First-principles data

Formula	Space group	System	Method	Remark	Result
Ga3Al2N5	Cm	Cd_Al (site 1 of 2), substitution level 1/6	DFT (r2SCAN)	-	M_tot per cell 1 μ_B; largest local magnetic moment (spin contribution) 0.083 μ_B
In2GaAlO6	R3	Hg_Al, substitution level 1/4	revPBE	-	M_tot per cell 1 μ_B; largest local magnetic moment (spin contribution) 0.164 μ_B
NaCdP	P6_3mc	P_i⁰, cell size N_atoms = 24	DFT (r2SCAN)	-	M_tot per cell 1 μ_B; largest local magnetic moment (spin contribution) 0.173 μ_B
InGaPAs	R3m	Sn substituting for P (next to 1 Ga and 3 In), 1 in 8	DFT (PBE)	doubtful: the moment doesn't fit the electron count, so bands are partly filled on this k-mesh	M_tot per cell 0.632 μ_B; largest local magnetic moment (spin contribution) 0.136 μ_B
3R-silver chromite	-	Zn_Ag, substitution level 1/7	DFT (PBE)	not the ground state	M_tot per cell 20 μ_B; largest local magnetic moment (spin contribution) 2.798 μ_B
SnGeSiN4	P2_1/m	V_Ge⁰, cell size N_atoms = 28	DFT-LDA	doubtful: the moment doesn't fit the electron count, so bands are partly filled on this k-mesh	M_tot per cell 2.337 μ_B; largest local magnetic moment (spin contribution) 0.426 μ_B
ScInNb2O8	P2	In_i⁰, cell size N_atoms = 24	DFT (PBEsol)	doubtful	M_tot per cell 1 μ_B; largest local magnetic moment (spin contribution) 0.308 μ_B
In3Ga2AlN6	P3m1	Fe_Ga (site 2 of 2), substitution level 1/6	DFT (r2SCAN)	-	M_tot per cell 5 μ_B; largest local magnetic moment (spin contribution) 3.600 μ_B
LaScNb2O8	I-4	V_Nb⁰ (site 1 of 2), cell size N_atoms = 24	DFT (PBE)	-	M_tot per cell 5 μ_B
In3GaTe2Se2	P3m1	Br_Se (next to 3 Ga), substitution level 1/8	PBE+D3(BJ)	doubtful	M_tot per cell 0.110 μ_B; largest local magnetic moment (spin contribution) 0.008 μ_B
CdZn6O7	C2/m	neutral Zn vacancy (site 2 of 3), 42-atom cell	DFT (r2SCAN)	-	M_tot per cell 1.946 μ_B; largest local magnetic moment (spin contribution) 0.133 μ_B
Hf2N2IBr	-	Se substituting for Br in a sheet, 1 in 4	DFT (PBE)	doubtful: the moment doesn't fit the electron count, so bands are partly filled on this k-mesh	M_tot per cell 0.554 μ_B; largest local magnetic moment (spin contribution) 0.149 μ_B
BiSb3Se2Te4	Cm	neutral Bi-on-Se antisite (6-fold site), 30-atom cell	vdW-DF	doubtful	M_tot per cell 0.002 μ_B; largest local magnetic moment (spin contribution) 0.000 μ_B
scheelite-type yttrium arsenate	-	Hf_Y, substitution level 1/4	WC	-	M_tot per cell 1 μ_B; largest local magnetic moment (spin contribution) 0.234 μ_B
H4CoO2Cl2	C2/m	Fe substituting for Co, 1 in 4	WC	-	M_tot per cell 13 μ_B; largest local magnetic moment (spin contribution) 3.546 μ_B
Bi2FeAlO6	R3	Pb_Bi (site 2 of 2), substitution level 1/6	DFT (PBE)	doubtful	M_tot per cell 12 μ_B
hexagonal lanthanum chloride	-	V_Cl⁰, cell size N_atoms = 24	r²SCAN+rVV10	-	M_tot per cell 1 μ_B; largest local magnetic moment (spin contribution) 0.128 μ_B
Cs2PbO3	Cmc21	Sb substituting for Pb, 1 in 6	r²SCAN+rVV10	doubtful: the moment doesn't fit the electron count, so bands are partly filled on this k-mesh	M_tot per cell 0.506 μ_B; largest local magnetic moment (spin contribution) 0.071 μ_B
HfTiO4	Pmn21	neutral Hf vacancy, 24-atom cell	DFT (r2SCAN)	-	M_tot per cell 4 μ_B; largest local magnetic moment (spin contribution) 0.653 μ_B
Cs3RbBr2I2	R-3m	Te substituting for I, 1 in 8	DFT (PBEsol)	-	M_tot per cell 1 μ_B
TaNbCo4	F-43m	V_Ta⁰, cell size N_atoms = 24	DFT (PBEsol)	doubtful	M_tot per cell 0.031 μ_B
SnGe4SiN8	C2/m	Ga substituting for Ge (4-fold site), 1 in 8	hybrid DFT (HSE06)	doubtful	M_tot per cell 0.499 μ_B; largest local magnetic moment (spin contribution) 0.101 μ_B
Li2TaNbO6	R-3	Mo_Nb, substitution level 1/4	DFT (PBE)	doubtful	M_tot per cell 0.333 μ_B; largest local magnetic moment (spin contribution) 0.246 μ_B
Na3PaF8 (sodium octafluoroprotactinate(V))	I4/mmm	Sr_Na (site 1 of 2), substitution level 1/6	DFT (PBEsol)	-	M_tot per cell 1 μ_B; largest local magnetic moment (spin contribution) 0.419 μ_B